Crystal, System, Functional, Remark, Result
"MgZnO2, Pmc2₁ phase, with 6.25% of Mg replaced by Nb (1.3 × 10^21 cm^-3)", "ordered alloy, periodic array of neutral dopants, at the undoped r2SCAN lattice", r²SCAN, the same calculation in HSE06 missed its lab check, [m_opt(SOC) − m_opt(no SOC)]/m_opt(no SOC) for the rigid-band pristine host with the same number of electrons 0.0 %
GaAlAs2 (P-4m2) with a substitutional Cd concentration of 3.4×10²⁰/cm³ (3.12% of Al lattice sites), "ordered alloy, periodic array of neutral dopants, at the undoped r2SCAN lattice", r²SCAN, the same calculation in HSE06 missed its lab check, rigid-band optical mass change on switching on spin-orbit coupling (undoped host at the same hole concentration) 23 %
"Sn-doped AlP (F-43m, 3.8×10²⁰ cm⁻³, 1.56% of Al sites substituted)", "periodic array of neutral dopants, at the undoped r2SCAN lattice", r²SCAN, the same calculation in HSE06 missed its lab check, [m_opt(SOC) − m_opt(no SOC)]/m_opt(no SOC) for the rigid-band pristine host with the same number of electrons 0.0 %
"γ-polytype InSe (R3m) where P occupies 6.25% of the Se sites, dopant density 1.1 × 10²¹ cm⁻³", "bulk layered crystal, periodic array of neutral dopants, site beside 3 In (in its layer's lower half, along z), at the undoped r2SCAN+rVV10 lattice, site symmetry 3m", r²SCAN on r²SCAN+rVV10 geometries, "the same calculation in HSE06 missed its lab check; another form is close in energy, and other methods may prefer it", rigid-band optical mass change on switching on spin-orbit coupling (undoped host at the same hole concentration) 1 %
BP (F-43m) with Ge on 6.25% of the B sites (2.7×10²¹ cm⁻³), "periodic array of neutral dopants, at the undoped r2SCAN lattice", r²SCAN, the same calculation in HSE06 missed its lab check, [m_opt(SOC) − m_opt(no SOC)]/m_opt(no SOC) for the rigid-band pristine host with the same number of electrons 0.0 %
"Si-doped InSb (F-43m, 4.5×10²⁰ cm⁻³, 3.12% of Sb sites substituted)", "periodic array of neutral dopants, at the undoped r2SCAN+rVV10 lattice", r²SCAN, the same calculation in HSE06 missed its lab check, rigid-band optical mass change on switching on spin-orbit coupling (undoped host at the same hole concentration) 25 %
"Te-doped GaP (F-43m, 7.7×10²⁰ cm⁻³, 3.12% of P sites substituted)", "periodic array of neutral dopants, at the undoped r2SCAN lattice", r²SCAN, the same calculation in HSE06 missed its lab check, [m_opt(SOC) − m_opt(no SOC)]/m_opt(no SOC) for the rigid-band pristine host with the same number of electrons 0.0 %
GaAlAs2 (P-4m2) with Zn on 3.12% of the Ga sites (3.4×10²⁰ cm⁻³), "ordered alloy, periodic array of neutral dopants, at the undoped r2SCAN lattice", r²SCAN, the same calculation in HSE06 missed its lab check, rigid-band optical mass change on switching on spin-orbit coupling (undoped host at the same hole concentration) 23 %
InSb (F-43m) with Be on 6.25% of the In sites (9.0×10²⁰ cm⁻³), "periodic array of neutral dopants, at the undoped r2SCAN+rVV10 lattice", r²SCAN, the same calculation in HSE06 missed its lab check, rigid-band optical mass change on switching on spin-orbit coupling (undoped host at the same hole concentration) 28 %
InAlP2 (P-4m2) with Mg on 6.25% of the Al sites (6.8×10²⁰ cm⁻³), "ordered alloy, periodic array of neutral dopants, at the undoped r2SCAN lattice", r²SCAN, the same calculation in HSE06 missed its lab check, rigid-band optical mass change on switching on spin-orbit coupling (undoped host at the same hole concentration) 3 %